DFT results

CdMg3F8 (C2/m), O substituting for F (site 3 of 3), 12.5% O; LDA; M_tot per cell 1 μ_B; maximum spin magnetic moment on a single atom 0.753 μ_B
ferroelectric orthorhombic hafnium(IV) oxide, neutral Hf vacancy, 24-atom supercell; GGA-PBE; M_tot per cell 4 μ_B; maximum spin magnetic moment on a single atom 0.720 μ_B
pseudocubic cadmium indium selenide, P-on-Se substitution, 1 in every 16 substituted; GGA-PBEsol; M_tot per cell 0.998 μ_B; maximum spin magnetic moment on a single atom 0.293 μ_B
Al2NP (P3m1), O-on-N substitution, 1 in every 9 substituted; GGA-PBE (remark: doubtful); M_tot per cell 0.481 μ_B; maximum spin magnetic moment on a single atom 0.050 μ_B
Sc2GaAlO6 (Cm), Mg substituting for Sc (4-fold site), 25% Mg; revTPSS; M_tot per cell 1 μ_B; maximum spin magnetic moment on a single atom 0.523 μ_B
α-sodium aluminum dioxide, neutral Na-on-Al antisite defect, +1.2% biaxial strain in the (0001) plane of the ordered structure, 28-atom supercell; GGA-PBE; M_tot per cell 2 μ_B; maximum spin magnetic moment on a single atom 0.141 μ_B
Al2Ga2PAs3 (Pm), neutral Al vacancy (next to 4 As), 32-atom cell; r²SCAN (remark: doubtful: the moment doesn't fit the electron count, so bands are partly filled on this k-mesh); M_tot per cell 1.889 μ_B; maximum spin magnetic moment on a single atom 0.165 μ_B
Ga3AlPAs3 (Amm2), neutral As interstitial, 32-atom cell; GGA-PBE (remark: doubtful); M_tot per cell 0.333 μ_B; maximum spin magnetic moment on a single atom 0.055 μ_B
MgZnSe2 (R-3m), neutral Zn vacancy, 28-atom supercell; LDA; M_tot per cell 0.002 μ_B; maximum spin magnetic moment on a single atom 0.000 μ_B
YSc4N5 (R-3m), C substituting for N (site 3 of 3), 6.67% C; GGA-PBEsol (remark: doubtful); M_tot per cell 0.162 μ_B; maximum spin magnetic moment on a single atom 0.032 μ_B
K2S (Fm-3m), Bi substituting for S, 1 in 8; GGA-PBEsol; M_tot per cell 1.001 μ_B; maximum spin magnetic moment on a single atom 0.473 μ_B
HfSnSi2O8 (I-4m2), B-on-Si substitution (site 1 of 2), 1 in every 6 substituted; GGA-PBEsol; M_tot per cell 1 μ_B; maximum spin magnetic moment on a single atom 0.157 μ_B
SrTiGeO5 (P21/c), neutral O vacancy (site 4 of 5), 32-atom supercell; RPBE; M_tot per cell 2 μ_B; maximum spin magnetic moment on a single atom 0.667 μ_B
B2 rubidium iodide, S-on-I substitution, 1 in every 16 substituted; GGA-PBE; M_tot per cell 1 μ_B; maximum spin magnetic moment on a single atom 0.402 μ_B
MgZn3O4 (Amm2), Cu-on-Zn substitution (site 1 of 2), 1 in every 12 substituted; AM05; M_tot per cell 1 μ_B; maximum spin magnetic moment on a single atom 0.542 μ_B
BP (I-4m2), neutral B vacancy, under +1.5% of biaxial strain in the (001) plane, 32-atom cell; GGA-PBE (remark: doubtful: the moment doesn't fit the electron count, so bands are partly filled on this k-mesh); M_tot per cell 1.667 μ_B; maximum spin magnetic moment on a single atom 0.103 μ_B
matlockite-type BaFCl, O-on-F substitution, 12.5% O-doped; GGA-PBE; M_tot per cell 1 μ_B; maximum spin magnetic moment on a single atom 0.469 μ_B
Mg2SnGeO6 (R3), Sb-on-Sn substitution, 1 in every 4 substituted; LAK; M_tot per cell 1 μ_B; maximum spin magnetic moment on a single atom 0.245 μ_B
Ge5SiN8 (I-4), Sb substituting for Ge (site 2 of 2), 1 in 10; LDA (remark: doubtful); M_tot per cell 0.407 μ_B; maximum spin magnetic moment on a single atom 0.072 μ_B
titanium(IV) oxide (C2), F-on-O substitution (site 3 of 5), 1 in every 16 substituted; LDA+U; M_tot per cell 1 μ_B; maximum spin magnetic moment on a single atom 0.461 μ_B
ScInN2 (R-3m), Pb-on-Sc substitution, 1 in every 7 substituted; r²SCAN; M_tot per cell 0.926 μ_B; maximum spin magnetic moment on a single atom 0.164 μ_B
AlB7N8 (Cm), neutral B vacancy (site 3 of 7), 48-atom supercell; GGA-PBE (remark: doubtful: the moment doesn't fit the electron count, so bands are partly filled on this k-mesh); M_tot per cell 1.851 μ_B; maximum spin magnetic moment on a single atom 0.438 μ_B
Al4Se3S (P3m1), Si-on-Al substitution (site 2 of 4), 1 in every 16 substituted; vdW-DF-cx (remark: doubtful); M_tot per cell 0.109 μ_B; maximum spin magnetic moment on a single atom 0.019 μ_B
wurtzite AlN (P63mc), neutral Al vacancy, 36-atom cell; GGA-PBE; M_tot per cell 3 μ_B; maximum spin magnetic moment on a single atom 0.434 μ_B